Crystal  Symmetry  System  Functional  Remark  Result
an interstitial O2 molecule in amorphous InGaZnO4 of low density (4.75 g/cm³)  -  charge -1, as a superoxide ion, with O bonded to In at 2.53 Å, In at 2.58 Å, and O bonded to Zn at 2.18 Å, In at 2.26 Å  r2SCAN  a learned potential made the glass  O-O bond length 1.322 Å; highest harmonic wavenumber of the defect's atoms, with the host held 1170 cm-1; mean Bader charge of that O -0.39 e
Si36N22C28H54 model of a-SiCN:H at 39 at% H  -  reaction Si-H + CH3OH → Si-OCH3 + H2 of one molecule with one Si-H bond, for cleavage of one typical Si–H bond of length 1.5 Å, Si center bound to 1 H, 1 N and 2 C, departing H bound to 1 Si  rev-vdW-DF2 on r²SCAN+rVV10 geometries  the same calculation in r2SCAN+rVV10 missed its lab check on reaction energies; the glass is a bond-switching model  reaction energy (from the free gas and the empty glass, with the by-product removed to the gas, negative if favourable) -1.05 eV
Cl-Si(100) surface (2×1, 1 Cl on each dimer atom)  -  etch step (*Si)2(*SiCl)SnCl + HCl(g) → (*Si)(*SiCl)SnCl2 + *SiH (HCl breaking the Sn-Si back bond; Sn in place of the reacting Si atom), in-plane cell area of 1.18 nm²  HSE06-D3(BJ)//r²SCAN+rVV10 with a ωB97M-V cluster correction  not checked against measurements  adsorption energy before reaction (negative if bound) -0.17 eV; reaction energy (from the separated reactants to the product) 0.26 eV
Cu at the Σ3 (111)[1-10] symmetric tilt grain boundary in bcc Mo  -  one solute atom per 0.69 nm²  r2SCAN  not checked against measurements  free-surface segregation energy from a substitutional site in bulk Mo (negative if bound) (solute at its most stable site on either fracture surface) -1.37 eV
Lu8Te  P-62m  r2SCAN structure  r²SCAN+SOC  -  mean Fermi velocity 3.23 ×10⁵ m/s
gaseous BBr2  -  name: boron dibromide  ωB97M-V//ωB97X-D3(BJ)  -  Br 4p share of the orbital emptied by vertical ionization 33 %; B 2p share of the orbital emptied by vertical ionization 32 %; B 2s share of the orbital emptied by vertical ionization 26 %; share of the orbital emptied by vertical ionization that lies outside the free atoms' occupied shells 9 %; root-mean-square radius of the orbital emptied by vertical ionization 1.7 Å
CO adsorbed on a free monolayer of WSe2  -  coverage 0.66 per nm², intact  r²SCAN+rVV10  -  net Bader charge on the adsorbate -0.01 e; vacuum level shift on adsorption 0.00 eV
amorphous SiO2 with 4.1 OH per nm²  -  HfCl4 adsorbed on a full inhibitor layer of benzotriazole (bound by benzotriazole + OH* → C6H4N3* + H2O; 2.1 per nm²), 1.45 nm² cell  transition-state theory on r²SCAN+rVV10  not checked against measurements; one patch of a glass that a learned potential made; the slab has a lower form; with estimated vibrations  Arrhenius activation energy of molecular desorption (250 °C) 1.14 eV; log10 of the prefactor of molecular desorption in s⁻¹ (250 °C) 17.3; log10 of the rate constant of molecular desorption in s⁻¹ (150 °C) 3.7; log10 of the rate constant of molecular desorption in s⁻¹ (250 °C) 6.3; log10 of the rate constant of molecular desorption in s⁻¹ (350 °C) 8.1
atomic F adsorbed on chlorinated α-Al2O3(0001), with 5.1 terminal Cl and 5.1 bridging OH per nm²  -  coverage of 0.73 × 10¹⁴ cm⁻²  rev-vdW-DF2//r²SCAN+rVV10  not checked against measurements; distant slab atoms move, so it may depend on the cell's size; at best metastable, as a reacted form is lower in r2SCAN+rVV10  adsorption energy (negative if bound) -2.41 eV; adsorption energy (against half a free F2 molecule) -1.23 eV
freestanding polar orthorhombic (Pmn2_1) HfO2 (110) slab with 8 cation layers  -  orientation given in the axes of a 3.4 × 5.1 × 3.8 Å cell, both faces clean  r²SCAN on r²SCAN+rVV10 geometries  not checked against measurements  surface energy (mean of both faces) 1.41 J/m2; energy relative to the bulk monoclinic (P21/c) phase 381.9 meV per cation; energy of the crystal that it was cut from relative to the bulk monoclinic (P21/c) phase 125.0 meV per cation; magnitude of the difference between its faces' vacuum levels 0.01 eV
gaseous WH2Cl4  -  name: tetrachlorodihydridotungsten  PBE0-D3(BJ)//ωB97X-D3(BJ)  not checked against measurements  vertical ionization energy 10.07 eV; adiabatic ionization energy (the cation is rearranged) 7.62 eV; vertical electron affinity 2.97 eV; adiabatic electron affinity 3.30 eV; anion vertical detachment energy 3.61 eV
amorphous ternary oxide containing gallium and zinc in a mole ratio of 1 to 1  -  Ga atom (bonded to 4 O; 3.79 Å from the defect) at an O vacancy holding two H (charge 0; as two H on metals; the missing O was bonded to 2 Ga and 1 Zn; nearest metals Ga at 1.8 Å, Zn at 1.9 Å, Ga at 2.2 Å, Zn at 3.2 Å and Ga at 3.2 Å)  r2SCAN  not checked against measurements; a learned potential made the glass; with the core hole its sign may differ  initial-state Ga 1s binding-energy shift (relative to its element's mean in the defect-free film) -0.15 eV; initial-state Ga 1s binding-energy shift (relative to the same atom without the defect) -0.22 eV
bimolecular gas-phase exchange MoOF4 + Al(CH3)3 → MoO(CH3)F3 + Al(CH3)2F  -  -  ωB97X-D3(BJ)  -  transition-state entropy at 298 K and 1 bar (relative to the separated reactants, singlet path, step 2 of 2) -177.7 J/(mol K); zero-point contribution to the transition-state enthalpy (relative to the separated reactants, singlet path, step 2 of 2) 7.7 kJ/mol
gas-phase dissociative electron attachment e⁻ + Ti(vinyl)Cl3 → Ti(vinyl)Cl2 + Cl⁻  -  -  r²SCAN-D4//ωB97X-D3(BJ)  not checked against measurements  thermochemical threshold energy at 0 K 0.69 eV
HZO (HfZrO4)  P-1  As_Hf, ordered phase of the alloy  r2SCAN  -  Bader charge of the As atom (defect charge +1) 2.78 e; Bader charge of the As atom (defect charge -1) 1.87 e
amorphous In-Ga-Zn oxide (In:Ga:Zn = 2:2:1)  -  O atom (bonded to 1 In, 2 Ga and 1 Zn at 1.90 to 2.22 Å), defect-free, quenched sample 3  r2SCAN  such values missed their lab check; a learned potential made the glass  quadrupole coupling C_Q of ¹⁷O -2.79 MHz; field-gradient asymmetry η 0.71